Calculated properties

Compound, Space group, Functional, Remark, Result
HgCd2Te3, Cmc21, r2SCAN + spin-orbit coupling, "The undoped crystal's own electrons and holes change the coefficient by 10 μV/K or more up to 10¹⁸ per cm³ at 600 K and up to 10¹⁹ at 900 K, and the second set's often at heavier doping and lower temperature too. Those values, of which some even have their sign reversed, hang on the gap, and on giving electrons and holes the same relaxation time. r2SCAN usually makes a gap too narrow. HSE06 gives these bands a gap of 0.76 eV", undoped conductivity σ along lattice vector a divided by scattering time τ at 300 K 0.00017 ×10¹⁸ per Ω m s; undoped conductivity σ along lattice vector a divided by scattering time τ at 600 K 0.036 ×10¹⁸ per Ω m s; undoped conductivity σ along lattice vector a divided by scattering time τ at 900 K 0.26 ×10¹⁸ per Ω m s; ratio of b-axis electrical conductivity to relaxation time at 300 K without doping 0.00017 ×10¹⁸ per Ω m s; ratio of b-axis electrical conductivity to relaxation time at 600 K without doping 0.036 ×10¹⁸ per Ω m s; ratio of b-axis electrical conductivity to relaxation time at 900 K without doping 0.26 ×10¹⁸ per Ω m s
ordered HgSe0.2S0.8, P3m1, r2SCAN + spin-orbit coupling, "The undoped crystal's own electrons and holes change the coefficient by 10 μV/K or more up to 10¹⁹ per cm³ at 300 K, up to 10²⁰ at 600 K and up to 10²⁰ at 900 K, and the second set's often at heavier doping and lower temperature too. Those values, of which some even have their sign reversed, hang on the overlap, and on giving electrons and holes the same relaxation time. r2SCAN can close a real gap. HSE06 gives these bands a gap of 0.06 eV", intrinsic conductivity per unit relaxation time (σ/τ) at T = 300 K 0.81 ×10¹⁸ per Ω m s; intrinsic conductivity per unit relaxation time (σ/τ) at T = 600 K 2.1 ×10¹⁸ per Ω m s; intrinsic conductivity per unit relaxation time (σ/τ) at T = 900 K 3.6 ×10¹⁸ per Ω m s
Sr2Ca2P2O, I4/mmm, r2SCAN + spin-orbit coupling, -, undoped conductivity σ along lattice vector a divided by scattering time τ at 900 K 0.0011 ×10¹⁸ per Ω m s; σ_cc/τ at zero doping and T = 900 K 0.00024 ×10¹⁸ per Ω m s
LaPdScTe3, P21/m, r2SCAN + spin-orbit coupling, "The undoped crystal's own electrons and holes change the coefficient by 10 μV/K or more up to 10²⁰ per cm³ at 300 K, up to 10²⁰ at 600 K and up to 10²⁰ at 900 K, and the second set's often at heavier doping and lower temperature too. Those values, of which some even have their sign reversed, hang on the overlap, and on giving electrons and holes the same relaxation time. r2SCAN can close a real gap. HSE06 gives these bands no gap", "electrical conductivity divided by relaxation time (undoped, third-best conducting axis, 300 K) 3.2 ×10¹⁸ per Ω m s; electrical conductivity divided by relaxation time (undoped, third-best conducting axis, 600 K) 3.2 ×10¹⁸ per Ω m s; electrical conductivity divided by relaxation time (undoped, third-best conducting axis, 900 K) 3.2 ×10¹⁸ per Ω m s"
ordered Cd0.5Zn0.5O, Pmn21, r2SCAN + spin-orbit coupling, "The undoped crystal's own electrons and holes change the coefficient by 10 μV/K or more up to 10¹⁹ per cm³ at 600 K and up to 10²⁰ at 900 K, and the second set's often at heavier doping and lower temperature too. Those values, of which some even have their sign reversed, hang on the gap, and on giving electrons and holes the same relaxation time. r2SCAN usually makes a gap too narrow. HSE06 gives these bands a gap of 1.47 eV", σ_cc/τ at zero doping and T = 300 K 0.0019 ×10¹⁸ per Ω m s; σ_cc/τ at zero doping and T = 600 K 0.19 ×10¹⁸ per Ω m s; σ_cc/τ at zero doping and T = 900 K 1.0 ×10¹⁸ per Ω m s
As5Te7I, Cm, r2SCAN + spin-orbit coupling, "The undoped crystal's own electrons and holes change the coefficient by 10 μV/K or more up to 10¹⁹ per cm³ at 600 K and up to 10²⁰ at 900 K, and the second set's often at heavier doping and lower temperature too. Those values, of which some even have their sign reversed, hang on the gap, and on giving electrons and holes the same relaxation time. r2SCAN usually makes a gap too narrow. HSE06 gives these bands a gap of 0.57 eV", intrinsic conductivity per unit relaxation time (σ/τ) at T = 300 K 0.0035 ×10¹⁸ per Ω m s; intrinsic conductivity per unit relaxation time (σ/τ) at T = 600 K 0.33 ×10¹⁸ per Ω m s; intrinsic conductivity per unit relaxation time (σ/τ) at T = 900 K 1.7 ×10¹⁸ per Ω m s
Sr5Sb3F, I4/mcm, HSE06 + spin-orbit coupling, -, undoped conductivity σ along lattice vector a divided by scattering time τ at 600 K 0.00045 ×10¹⁸ per Ω m s; undoped conductivity σ along lattice vector a divided by scattering time τ at 900 K 0.020 ×10¹⁸ per Ω m s; σ_cc/τ at zero doping and T = 600 K 0.00018 ×10¹⁸ per Ω m s; σ_cc/τ at zero doping and T = 900 K 0.0079 ×10¹⁸ per Ω m s
TbIrSi3, I4mm, r2SCAN + spin-orbit coupling, "The undoped crystal's own electrons and holes change the coefficient by 10 μV/K or more up to 10²¹ per cm³ at 300 K, up to 10²¹ at 600 K and up to 10²¹ at 900 K, and the second set's often at heavier doping and lower temperature too. Those values hang on the overlap, and on giving electrons and holes the same relaxation time. In the DFT code and without spin-orbit coupling, HSE06 gives these bands no gap", undoped conductivity σ along lattice vector a divided by scattering time τ at 300 K 340 ×10¹⁸ per Ω m s; undoped conductivity σ along lattice vector a divided by scattering time τ at 600 K 340 ×10¹⁸ per Ω m s; undoped conductivity σ along lattice vector a divided by scattering time τ at 900 K 350 ×10¹⁸ per Ω m s; σ_cc/τ at zero doping and T = 300 K 330 ×10¹⁸ per Ω m s; σ_cc/τ at zero doping and T = 600 K 330 ×10¹⁸ per Ω m s; σ_cc/τ at zero doping and T = 900 K 330 ×10¹⁸ per Ω m s